Q: What does LDA give for the (010) surface of W2Mo3 [Fmmm] (8.9 Å film) (remark: doubtful)?
A: The density of states within about 0.2 eV of the Fermi level is 0.889 states/eV per atom.

Task: estimate the LDA result for trigonal MnSiSb₂ [P3m1].
Answer: density of states within about 0.2 eV of the Fermi level 0.579 states/eV per atom, mean Fermi velocity 3.461 10⁵ m/s, spin polarisation near the Fermi level -46.26 % and largest spin moment on one atom 3.100 μB

Task: estimate the PBE result for the (100) face of orthorhombic HfTiB₂ [Pmn2₁] (d_slab = 7.8 Å).
Answer: density of states within about 0.2 eV of the Fermi level 0.572 states/eV per atom

Task: estimate the PBEsol result for the (100) face of tetragonal ZrSnTe [P4/nmm] (d_slab = 8.2 Å) (remark: doubtful).
Answer: density of states within about 0.2 eV of the Fermi level 0.367 states/eV per atom

Task: estimate the PBE result for the (111) face of cubic Ta₃Cu [Pm3̄m] (d_slab = 7.0 Å).
Answer: density of states within about 0.2 eV of the Fermi level 1.031 states/eV per atom

Task: estimate the r2SCAN+rVV10 result for SnGe [C2/m].
Answer: density of states within about 0.2 eV of the Fermi level 0.417 states/eV per atom

Q: What does PBE give for the (101) face of tetragonal Ni₂B (dinickel boride) [I4/mcm] (d_slab = 4.8 Å) (remark: doubtful)?
A: The density of states within about 0.2 eV of the Fermi level is 0.538 states/eV per atom.

Q: What does LDA give for the (010) surface of VMnB2 [Amm2] (4.5 Å film) (remark: doubtful)?
A: The density of states within about 0.2 eV of the Fermi level is 0.828 states/eV per atom, the spin polarisation near the Fermi level is -14.13 % and the largest spin moment on one atom is 2.814 μB.

Q: What does PW91 give for the (100) face of tetragonal Co₂Cu [I4/mmm] (d_slab = 3.8 Å)?
A: The density of states within about 0.2 eV of the Fermi level is 1.185 states/eV per atom, the spin polarisation near the Fermi level is -77.14 % and the largest spin moment on one atom is 1.898 μB.

Q: What does PBE+D3(BJ) give for an atomically thin sheet of hexagonal TaTe₂ (tantalum ditelluride) [P6₃/mmc] (number of layers: 3)?
A: The density of states within about 0.2 eV of the Fermi level is 0.828 states/eV per atom.

Task: estimate the r²SCAN result for the (11-20) surface of PdNi2 [P-3m1] (6.6 Å film).
Answer: density of states within about 0.2 eV of the Fermi level 0.979 states/eV per atom, spin polarisation near the Fermi level -66.14 % and largest spin moment on one atom 0.985 μB

Task: estimate the PW91 result for trigonal Pb₄C₃Ge [P3m1].
Answer: density of states within about 0.2 eV of the Fermi level 0.291 states/eV per atom

Task: estimate the rev-vdW-DF2 result for the (0001) surface of D019 WIr3 [P63/mmc] (8.8 Å film).
Answer: density of states within about 0.2 eV of the Fermi level 0.740 states/eV per atom

Task: estimate the PBE result for an atomically thin sheet of orthorhombic WMoTe₄ [Pmn2₁] (1 ML).
Answer: density of states within about 0.2 eV of the Fermi level 0.190 states/eV per atom

Task: estimate the PBEsol result for a slab cut parallel to the (101̄0) plane of TaN (tantalum nitride) (ca. 8 Å thick, outermost tantalum exchanged for vanadium).
Answer: density of states within about 0.2 eV of the Fermi level 0.607 states/eV per atom, spin polarisation near the Fermi level 55.88 % and largest spin moment on one atom 1.320 μB

Task: estimate the PBE result for the (101̄0) face of hexagonal Ti (titanium) [P6/mmm] (d_slab = 16.7 Å).
Answer: density of states within about 0.2 eV of the Fermi level 1.284 states/eV per atom

Q: What does PBE give for tetragonal RuO₂ (ruthenium dioxide) [P4₂/mnm]?
A: The density of states within about 0.2 eV of the Fermi level is 0.583 states/eV per atom.

Q: What does r2SCAN+rVV10 give for an atomically thin sheet of monoclinic PdZrWS₆ [Cm] (number of layers: 2)?
A: The density of states within about 0.2 eV of the Fermi level is 0.178 states/eV per atom.

Task: estimate the r²SCAN result for the (100) face of tetragonal Al₃Sn [I4/mmm] (d_slab = 6.4 Å).
Answer: density of states within about 0.2 eV of the Fermi level 0.396 states/eV per atom

Task: estimate the PBE result for the (010) face of orthorhombic PdNiSi₂ [Pmc2₁] (d_slab = 11.7 Å).
Answer: density of states within about 0.2 eV of the Fermi level 0.454 states/eV per atom

Task: estimate the r2SCAN+D3(BJ)-ATM result for an atomically thin sheet of 1T-titanium ditelluride (number of layers: 4).
Answer: density of states within about 0.2 eV of the Fermi level 0.381 states/eV per atom

Task: estimate the PBE result for the (112̄0) face of hexagonal AlB₂ (aluminum diboride) [P6/mmm] (d_slab = 7.5 Å).
Answer: density of states within about 0.2 eV of the Fermi level 0.175 states/eV per atom

Q: What does PBE give for CsCl-type MgRh (remark: doubtful)?
A: The density of states within about 0.2 eV of the Fermi level is 0.638 states/eV per atom.

Task: estimate the optB88-vdW result for the (001) face of orthorhombic platinum silicide [Pnma] (d_slab = 5.9 Å).
Answer: density of states within about 0.2 eV of the Fermi level 0.530 states/eV per atom